{"compound": "gaseous NbF4(SH)", "method": "PBE0-D3(BJ)", "shortest Nb–F bond distance between the central atom and a ligand [Å]": 1.837, "largest Nb-F separation between central Nb and a ligand F [Å]": 1.860, "d(Nb-S), centre to ligand [Å]": 2.364, "IAO partial charge of the central Nb atom [e]": 1.97, "QTAIM charge on the central Nb [e]": 2.89}
{"compound": "gaseous NbF3Cl2", "system": "name: dichlorotrifluoroniobium", "method": "ωB97X-D3(BJ)", "shortest distance from the central niobium atom to a ligand fluorine atom [Å]": 1.835, "largest Nb–F separation between centre and ligand [Å]": 1.864, "center–ligand internuclear distance R(Nb–Cl) [Å]": 2.254, "θ_Cl-Nb-Cl [°]": 116, "smallest ∠(Cl–Nb–F) [°]": 91, "maximum Cl–Nb–F valence angle [°]": 122}
{"compound": "gaseous NbF5(NMe3)", "method": "PBE0-D3(BJ)", "shortest Nb–F bond distance between the central atom and a ligand [Å]": 1.844, "largest Nb-F separation between central Nb and a ligand F [Å]": 1.870, "d(Nb-N), centre to ligand [Å]": 2.401, "IAO partial charge of the central Nb atom [e]": 2.15, "QTAIM charge on the central Nb [e]": 3.12}
{"compound": "gaseous NbF3Cl2⁻", "system": "doublet, anion of: dichlorotrifluoroniobium", "method": "ωB97X-D3(BJ)", "shortest distance from the central niobium atom to a ligand fluorine atom [Å]": 1.873, "largest Nb–F separation between centre and ligand [Å]": 1.897, "center–ligand internuclear distance R(Nb–Cl) [Å]": 2.432, "θ_Cl-Nb-Cl [°]": 177, "smallest ∠(Cl–Nb–F) [°]": 88, "maximum Cl–Nb–F valence angle [°]": 91}
{"compound": "gaseous NbF5(C2H4)⁻", "system": "doublet, anion of: (ethylene)pentafluoroniobium", "method": "ωB97X-D3(BJ)", "shortest distance from the central niobium atom to a ligand fluorine atom [Å]": 1.914, "largest Nb–F separation between centre and ligand [Å]": 1.972, "center–ligand internuclear distance R(Nb–C) [Å]": 2.478, "smallest C2H4-Nb-F angle [degrees]": 80, "largest C2H4-Nb-F angle [degrees]": 180, "smallest ∠(F–Nb–F) [°]": 86}
{"compound": "gaseous NbF4(OH)", "method": "PBE0-D3(BJ)", "shortest Nb–F bond distance between the central atom and a ligand [Å]": 1.842, "largest Nb-F separation between central Nb and a ligand F [Å]": 1.878, "d(Nb-O), centre to ligand [Å]": 1.862, "IAO partial charge of the central Nb atom [e]": 2.14, "QTAIM charge on the central Nb [e]": 3.08}